Calculated properties

With PBEsol+DMFT, we obtain for CoCu6Ni2Pt3 in C2/m a long-time d-shell moment in the paramagnet (maximum over sites) of 1.649 Bohr magnetons and an instantaneous d-shell moment (maximum over sites) of 1.879 Bohr magnetons.
Calculations on Al2C2Hf3Nb in P3m1 with GGA-PBEsol yield a lowest optical phonon frequency at Γ (imaginary shown as negative) of 59.46 cm⁻¹, an ab-plane electron-phonon resistivity at 300 K of 19.52 μΩ-cm, a ρc (phonon-limited, 300 K) of 44.64 μΩ-cm, a λ of 0.293 and an electron mean free path (EMFP) at 300 K of 9.896 nm.
Calculations on ordered Ti0.5Zr0.5Ni in Amm2 (on the lattice of ScZrNi2) with vdW-DF-cx yield a mean density of states in a window of roughly ±0.2 eV centred on EF of 0.978 states/eV per atom and a Fermi velocity averaged over the Fermi surface of 2.421 10⁵ m/s.
Calculations on B4Pt3Rh in C222 with GGA-PBEsol (remark: doubtful: it relaxed to a cell whose proportions differ from the given one's by over 8%) yield a mean density of states in a window of roughly ±0.4 eV centred on EF of 0.254 states/eV per atom, a highest Gamma-point phonon wavenumber of the calculated cell of 896.9 cm⁻¹ and an enthalpy of mixing ΔH_mix from the I4/mmm end members PtB and RhB of -12.59 meV atom⁻¹.
With HSE06, we obtain for Al5Ir in Pmmm a mean density of states in a window of roughly ±0.2 eV centred on EF of 0.314 states/eV per atom.
With HSE06, we obtain for C2ClFLa2N4 in Pm a formation energy of -1.53 eV/atom.
Calculations on GeNb2SnZr2 in Cmcm with r2SCAN+SOC yield a formation energy of -0.59 eV/atom.
Calculations on CsCl-type HK (-2.4% biaxial strain in the (001) plane) with r2SCAN+D4 yield a lowest optical phonon frequency at Γ (imaginary shown as negative) of 490.6 cm⁻¹, an average high-frequency dielectric constant of 2.953, an isotropically averaged refractive index n(λ → ∞) of 1.718 and a Δn (ne − no) of 0.007. In the lab, unstrained HK (Fm-3m) shows a refractive index of 1.453 (at 589 nm, 298 K).
With GGA-PBEsol, we obtain for AuCoSn4 in P4/mmm a C33 of 130.2 GPa, a C44 of 19.46 GPa, a ħω_p (directional average) of 4.978 eV, an in-plane Drude plasma frequency of 4.907 eV, an intraband plasma energy for polarisation parallel to the c axis of 5.117 eV and a direction-averaged ρλ of 14.71 10⁻¹⁶ Ω m².
With r2SCAN+D3(BJ), we obtain for NbN2F4 in P-1 a formation energy of -2.17 eV/atom.
With mBEEF, we obtain for GeSSc2Te3 in R3m a mean density of states in a window of roughly ±0.2 eV centred on EF of 0.245 states/eV per atom.
Calculations on gray As in R-3m (-3% uniaxial strain along [11-20]) with LDA (VWN) yield a mean density of states in a window of roughly ±0.2 eV centred on EF of 0.152 states/eV per atom and a Fermi velocity averaged over the Fermi surface of 5.628 10⁵ m/s.